{"compound": "amorphous phase of InGaZnO4 (3 K/ps quench)", "system": "O atom (bonded to 1 In, 1 Ga and 2 Zn; 2.82 Å from the defect) (the lower in coupling of 2 such) at an O vacancy holding one H (charge -1; as H on metal; the missing O was bonded to 1 In, 1 Ga and 2 Zn; nearest metals Ga at 1.2 Å, Ga at 1.7 Å, Ga at 2.8 Å, Zn at 3.0 Å and In at 3.3 Å)", "method": "r²SCAN", "remark": "such values missed their lab check; a learned potential made the glass; it may ionize in a larger cell; metals trap two of the electrons, and in HSE06 such forms are almost never as stable as charge +1; the sign means little, as η is near 1", "¹⁷O QCC (C_Q) [MHz]": -1.35, "quadrupolar asymmetry parameter ηQ": 1}
{"compound": "(101) surface of α-cristobalite (SiO2) with 4.9 F nm⁻²", "system": "recoil ejection of O from the surface, kick 50° from the outward normal at a random open azimuth to the O atom, which has 2 O-Si bonds to the surface and lies 1.42 Å below the highest atom, 1.63 nm² cell at 0 K", "method": "PBEsol on r2SCAN geometries", "remark": "not checked against measurements", "vertical dissociation energy for removing a neutral oxygen atom at fixed geometry [eV]": 9.66}
{"compound": "surface reaction COH(ads) → OH(ads) + C(ads) on Si-terminated PtSi(011) (lattice constants b < a < c)", "method": "harmonic transition-state theory on rev-vdW-DF2", "remark": "this method missed its lab check on barriers", "log10 of the site-normalized backward rate constant in s⁻¹ at unit coverages, 300 °C": -6.4}
{"compound": "zinc-blende GeSi", "space_group": "F-43m", "system": "Mg at the Ge position, ordered structural model, 1×10²⁰ neutral defects per cm³, each with 2 unpaired electrons, at 300 K within the RTA", "method": "PBEsol (partly with r2SCAN force constants) + T-matrix and Boltzmann transport", "remark": "the same calculation in r2SCAN missed its lab check; leaves out scattering by the defect's spin or reorientation; the change in the bonds probably reaches beyond the atoms calculated; rough, as its electronic state depends on the k-points; the real, disordered material conducts heat much less well", "phonon frequency f_50 at 50% of the accumulated κph [THz]": 1.3, "phonon mean free path (MFP) at which cumulative κ reaches 50% of the total [nm]": 660}
{"compound": "zinc-blende GaAs", "space_group": "F-43m", "system": "interstitial Ni, neutral, 1e20 defects/cm³", "method": "PBEsol (partly with r2SCAN force constants) + T-matrix and Boltzmann transport", "remark": "the same calculation in r2SCAN missed its lab check; rough, as an atom is too loosely held to be harmonic", "average inverse relaxation time for phonon-defect scattering at 0.5 THz [ns⁻¹]": 0.027, "average inverse relaxation time for phonon-defect scattering at 1 THz [ns⁻¹]": 0.85, "average inverse relaxation time for phonon-defect scattering at 1.5 THz [ns⁻¹]": 41, "average inverse relaxation time for phonon-defect scattering at 2 THz [ns⁻¹]": 68, "average inverse relaxation time for phonon-defect scattering at 3 THz [ns⁻¹]": 67, "average inverse relaxation time for phonon-defect scattering at 4 THz [ns⁻¹]": 9.2}
{"compound": "adsorbed PH3 on the Si-terminated (011) facet of IrSi (axes chosen so that b < a < c)", "method": "rev-vdW-DF2", "remark": "this method missed its lab check", "adsorption energy ΔE_ads (exothermic negative) [eV]": -1.24}
{"compound": "amorphous indium gallium zinc oxide with an atomic ratio of In:Ga:Zn = 4:1:1", "system": "48 In atoms, no defects, quench #4", "method": "r²SCAN", "remark": "not checked against measurements; a learned potential made the glass", "site-averaged In 1s binding energy shift ΔEB neglecting final-state effects for the 18 atoms with a first coordination shell of 5 O, relative to the overall In average [eV]": 0.12, "site-averaged In 1s binding energy shift ΔEB neglecting final-state effects for the 28 atoms with a first coordination shell of 6 O, relative to the overall In average [eV]": -0.10}
{"compound": "wurtzite GaN", "space_group": "P63mc", "system": "interstitial O, charge -2", "method": "r²SCAN", "remark": "such values missed their lab check", "initial-state N 1s core-level binding-energy shift relative to the perfect crystal, averaged over 3 atoms 2.4 Å from the defect center [eV]": -1.42, "initial-state N 1s core-level binding-energy shift relative to the perfect crystal, averaged over 3 atoms 2.5 Å from the defect center [eV]": -1.48}
{"compound": "dissociation of adsorbed SiBrI3 into SiI3* and Br* on Si-terminated C54 TiSi2(111)", "method": "harmonic transition-state theory on rev-vdW-DF2", "remark": "this method missed its lab check on barriers; only an estimate, as no saddle converged", "200 °C forward rate constant, log10(k/s⁻¹)": 10.1, "300 °C forward rate constant, log10(k/s⁻¹)": 10.5, "400 °C forward rate constant, log10(k/s⁻¹)": 10.8, "log10 of the site-normalized backward rate constant in s⁻¹ at unit coverages, 300 °C": 0.3, "log10 of the fraction of gas-phase collisions with the surface that lead to reaction at 300 °C": -0.8}
{"compound": "the gas-phase dissociative electron attachment e⁻ + SiH2(py) → SiH(py)⁻ + H", "system": "py: pyridine", "method": "r2SCAN-D4//ωB97X-D3(BJ)", "remark": "not checked against measurements", "thermodynamic threshold (T = 0 K) [eV]": 2.04}
{"compound": "monoclinic ZrO2", "system": "Ti at the Zr position, charge +2, spin 1, about C1 symmetry, nucleus: O with 1 Ti at 2.11 Å and 2 Zr at 2.27 to 2.33 Å, with the most spin", "method": "PBEsol on HSE06 geometries", "remark": "a lower, rearranged state exists", "isotropic part of the ¹⁷O hyperfine tensor [MHz]": -11.7, "anisotropic ¹⁷O hyperfine coupling constant b (A∥ = a + 2b) [MHz]": -43.9, "¹⁷O NQCC [MHz]": -9.01, "spin-up minus spin-down electron count in the atom's Voronoi cell [electrons]": 0.619}
{"compound": "zinc oxide ZnO", "space_group": "P63mc", "system": "wurtzite phase, under pure shear stress on the (0001) plane in the [1-100] direction", "method": "r²SCAN", "τ_true(γ = 21%) [GPa]": 6.75, "τ_true(γ = 24.5%) [GPa]": 7.44, "τ_true(γ = 28%) [GPa]": 7.92, "τ_true(γ = 31.5%) [GPa]": 8.28, "τ_true(γ = 35%) [GPa]": 8.15, "τ_true(γ = 38.5%) [GPa]": 7.37}
{"compound": "unsupported 6-cation-layer (001) slab cleaved from ferroelectric o-HfO2 (Pca21)", "system": "26 Å² surface cell with NH occupying 2 of the O sites on each side, polar along [001], faces identified by polarization as cut", "method": "r2SCAN on r2SCAN+rVV10 geometries", "remark": "not checked against measurements; the film left that phase as it relaxed, and what it became depends on the search; sensitive to the arrangement of H", "vacuum level step across the film (positive-polarization side minus negative-polarization side) [eV]": 0.00}
{"compound": "the aqueous cleavage of the Si-O bond of SiF3-OB(OH)3⁻ (a cluster model of borosilicate glass) by water (helped by H3PO4)", "system": "3 further explicit waters, etchant at 1 mol/L, associative path", "method": "ωB97M-V/C-PCM//B3LYP-D4", "remark": "this method missed its lab check", "G_rel of the reactant complex (RC) at 25 °C, with the infinitely separated reactants set to zero [kJ mol⁻¹]": -7.9, "free energy of the Si–O bond-forming transition state TS1 relative to the isolated reactants at 25 °C [kJ mol⁻¹]": 13.0, "ΔG of the first intermediate (adduct) vs. separated reactants at 25 °C [kJ mol⁻¹]": 3.6, "free energy of the hydrogen-transfer transition state TS2 with respect to the isolated reactants at 25 °C [kJ mol⁻¹]": 20.9, "ΔG of the second intermediate vs. separated reactants (adduct, 25 °C) [kJ mol⁻¹]": -5.1, "ΔG(TS3, H transfer) vs. separated reactants at 25 °C [kJ mol⁻¹]": 9.3}
{"compound": "C", "space_group": "Fd-3m", "system": "Rh on a lattice site, charge state +1, free-carrier scattering neglected", "method": "HSE06 (partly with r2SCAN force constants) + T-matrix and Boltzmann transport", "remark": "the same calculation in r2SCAN missed its lab check on dopants that give free carriers; from a small supercell, whose images affect the defect strongly", "phonon thermal conductivity at 300 K and a defect density of 1 × 10¹⁷ cm⁻³ [W m-1 K-1]": 2580, "κL at 300 K with 1 × 10¹⁸ defects/cm³ [W m-1 K-1]": 2410, "300 K lattice thermal conductivity at a defect density of 1E19 cm-3 [W m-1 K-1]": 1720, "lattice heat conductivity for 1 × 10²⁰ defects per cubic centimetre at 300 K [W m-1 K-1]": 599}
{"compound": "orthorhombic GeSe", "system": "In at the Ge position, best-case growth conditions for incorporation, μ_In = -1.24 eV and μ_Ge = 0 eV with the elemental standard states as zero", "method": "r2SCAN+rVV10 with HSE06 band edges", "remark": "not checked against measurements", "defect formation energy at the valence band maximum (q = 0) [eV]": 1.20, "defect formation energy at the valence band maximum (q = -1) [eV]": 1.53, "defect formation enthalpy with the Fermi energy at midgap [eV]": 0.85}
{"compound": "reaction CH3CH(CH3)NCHCHNC(CH2)CH3(a) → CH3CH(CH3)NCHCNC(CH2)CH3(a) + H(a) on δ-Ni2Si(100), Ni termination, b < a < c axis convention", "method": "optB88-vdW//rev-vdW-DF2", "remark": "the same calculation in rev-vdW-DF2 missed its lab check", "activation energy from the adsorbed reactant [eV]": 0.81, "transition-state energy relative to the gas-phase reactant [eV]": -2.17}
{"compound": "amorphous In-Ga-O with In:Ga = 1:2", "system": "O atom (bonded to 1 In and 3 Ga; 2.43 Å from the defect) at an O vacancy holding one H (charge -1; as H on metal; the missing O was bonded to 2 In and 2 Ga; nearest metals Ga at 1.9 Å, Ga at 2.4 Å, In at 2.5 Å, In at 2.6 Å and In at 2.7 Å)", "method": "HSE06 on r2SCAN geometries", "remark": "such values missed their lab check; a learned potential made the glass; metals trap two of the electrons, and in HSE06 such forms are almost never as stable as charge +1", "¹⁷O QCC (C_Q) [MHz]": 2.89}
{"compound": "bixbyite In2O3", "space_group": "Ia-3", "system": "interstitial Ni", "method": "DD-RSH-CAM", "remark": "this charge state isn't settled", "minimum Ni–O interatomic distance in charge state +3 [Å]": 1.93, "minimum Ni–O interatomic distance in charge state +2 [Å]": 2.08}
{"compound": "SiO2 on Si(001) under 1.5% biaxial tension", "system": "O atom (bonded to 2 Si at 1.65 to 1.66 Å with an angle of 142°; 0.3 Å into the Si from the interface) in a stack", "method": "HSE", "remark": "one small model of the interface", "ground-state intrinsic atomic orbital (IAO) charge on the oxygen atom [e]": -0.88}
{"compound": "Na2Tl intermetallic", "space_group": "C2221", "system": "r2SCAN cell and atomic positions, with b > c > a", "method": "r2SCAN + spin-orbit coupling + Boltzmann transport with a constant mean free path", "remark": "not checked against measurements; its Fermi surface is small, so slight doping could change this greatly", "relative resistivity change in a transverse magnetic field (orbital effect, averaged over three axes, B times mean free path of 100 T nm) [%]": 4.7, "relative resistivity change in a transverse magnetic field (orbital effect, averaged over three axes, B times mean free path of 1000 T nm) [%]": 140, "ordinary (orbital) longitudinal magnetoresistance averaged over three axes at a field–mean-free-path product of 100 T nm [%]": 1.5, "ordinary (orbital) longitudinal magnetoresistance averaged over three axes at a field–mean-free-path product of 1000 T nm [%]": 18}
{"compound": "amorphous TiO2 with 4.1×10¹⁴ OH/cm²", "system": "reaction O-H* + MoO2Cl2 → O-MoOCl2(OH)*, supercell area 1.46 nm², p_gas = 10 Pa", "method": "transition-state theory on ωB97M-V//r2SCAN+rVV10", "remark": "r2SCAN+rVV10 missed its lab check on sticking probabilities; a lower path may exist; one patch of a glass that a learned potential made; with estimated vibrations", "log10(k/s⁻¹) from the adsorbed state at 250 °C": 0.1}
{"compound": "gas-phase reaction Sn(dmamp)2 + H2O → Sn(OH)(dmamp) + Hdmamp", "system": "dmamp: 1-dimethylamino-2-methyl-2-propoxo", "method": "transition-state theory on PBE0-D3(BJ)", "remark": "not checked against measurements; the saddle lies below the separated products; the barrier from the reactants' complex may be much higher", "base-10 logarithm of the per-molecule reaction rate in s⁻¹ at 200 °C and p(co-reactant) = 100 Pa": -1.9, "base-10 logarithm of the per-molecule reaction rate in s⁻¹ at 300 °C and p(co-reactant) = 100 Pa": -1.2, "base-10 logarithm of the per-molecule reaction rate in s⁻¹ at 400 °C and p(co-reactant) = 100 Pa": -0.7}
{"compound": "amorphous In-Ga-Zn oxide (In:Ga:Zn = 1:2:1)", "system": "Ga atom (with a share of the trapped electrons; neighbours O at 1.87, 1.88 and 1.93 Å; nearest metal In at 2.56 Å; 4.06 Å from the defect) at interstitial H (charge -1; as a hydroxyl; nearest metals Zn at 2.3 Å, Ga at 2.4 Å, Zn at 2.9 Å, In at 2.9 Å and Ga at 3.0 Å)", "method": "r²SCAN", "remark": "a learned potential made the glass; metals trap two of the electrons, and in HSE06 such forms are almost never as stable as charge +1; includes a lasting rearrangement of the glass", "number of s electrons gained within the atom's sphere on introducing the defect": 0.08}
{"compound": "solid C4H14N2Si2 (SMILES CN(C)N1[SiH2]CC[SiH2]1)", "system": "molecular crystal, space group P21/c, 4 formula units per primitive cell", "method": "rev-vdW-DF2", "remark": "this method missed its lab check on differences between like compounds; probably too high, as the crystal has no thermal expansion or disorder", "entropy of sublimation at 298 K and 1 bar [J/(mol K)]": 204}
{"compound": "the reaction Sc(MeCp)2* → Sc(cyclo[C(CH2)CHCHCHCH])(MeCp)* + H* on Sc/Si-terminated ScSi(010) (axes c < a < b)", "method": "RPBE//rev-vdW-DF2", "remark": "the barrier may be too low, as DFT didn't follow the whole path", "activation energy from the adsorbed reactant [eV]": 1.21}
{"compound": "the reaction Mo(CH2CHCH2)Cp(CO)2* → Mo(CH2CHCH2)Cp(CO)* + CO* on Mo(110) precovered with 1.1 (Cp) per nm²", "system": "1.75 nm² cell", "method": "RPBE//rev-vdW-DF2", "transition-state energy relative to the gas-phase reactant [eV]": -1.84, "transition-state destabilization relative to the clean surface, both energies referenced to the gas (positive = less stable) [eV]": 0.08}
{"compound": "single calcium adatom on suspended monolayer HfSe2 (1T polytype) without defects", "system": "at its landing site", "method": "r2SCAN+rVV10", "remark": "this method missed its lab check", "distance from the sheet's mid-plane [Å]": 3.10}
{"compound": "β-ZrF4(100) with one additional formula unit of ZrF4", "system": "added Zr atom (originally bonded to 6 F) carrying 4 CH3 (the surface has 4 F fewer), surface area of 1.54 nm² per cell", "method": "r2SCAN+rVV10", "net Bader charge on the Zr atom [e]": 2.28, "combined Bader charge of the ligands [e]": -1.98, "Zr atom outward displacement [Å]": 1.18, "minimum bond length of the Zr atom to the surface [Å]": 2.19, "number of unbroken bonds between the Zr atom and the surface": 1}
{"compound": "prereaction complex for the insertion WCl5(g) + SiCl2(g) → W(SiCl3)Cl4(g)", "system": "S = 1/2", "method": "ωB97X-D3(BJ)", "W–Cl separation for the bond that undergoes scission in the reaction [Å]": 2.49, "W-Cl MBO (bond broken on reaction)": 0.56, "W–Si separation for the bond created by the reaction [Å]": 3.49, "Mayer bond order of the new W–Si bond made by the reaction": 0.00, "Si–Cl separation for the bond created by the reaction [Å]": 2.34, "Mayer bond order of the new Si–Cl bond made by the reaction": 0.67}
{"compound": "splitting of a free InBr2I molecule into neutral InBrI and Br fragments", "method": "PBE0-D3(BJ)//ωB97X-D3(BJ)", "remark": "not checked against measurements", "bond dissociation energy D_0 [eV]": 3.09}
{"compound": "gaseous VOF", "system": "name: fluorooxovanadium", "method": "binary-encounter-Bethe (BEB) theory on Hartree-Fock orbitals with an ωB97M-V threshold", "remark": "not checked against measurements; Hartree-Fock's electronic state may differ from DFT's", "total EI cross section (10 eV) [Å²]": 0.0423, "total EI cross section (12 eV) [Å²]": 0.235, "total EI cross section (15 eV) [Å²]": 0.674, "total EI cross section (20 eV) [Å²]": 1.79, "total EI cross section (30 eV) [Å²]": 3.51, "total EI cross section (50 eV) [Å²]": 5.15}